r2SCAN + T-matrix and Boltzmann transport predicts that substitutional Al on the In site in bixbyite In2O3 in Ia-3 (S6 site of the In sublattice, no net charge, 1x10^20 defects per cm^3) (remark: this method missed its lab check) has a phonon thermal conductivity kph at 300 K for a Casimir length of 20 nm of 3.61 W/mK, a phonon thermal conductivity kph at 300 K for a Casimir length of 100 nm of 6.01 W/mK and a phonon thermal conductivity kph at 300 K for a Casimir length of 1000 nm of 10.1 W/mK.
r2SCAN + T-matrix and Boltzmann transport predicts that substitutional Fe on the C site in 3C-SiC (zero net charge, vacancy-interstitial-type complex with iron off-center, concentration 1x10^20 cm^-3) (remark: this method missed its lab check; may not be converged in the phonon mesh) has a phonon thermal conductivity kph at 300 K for a Casimir length of 20 nm of 26.5 W/mK, a phonon thermal conductivity kph at 300 K for a Casimir length of 100 nm of 51.5 W/mK and a phonon thermal conductivity kph at 300 K for a Casimir length of 1000 nm of 79.1 W/mK.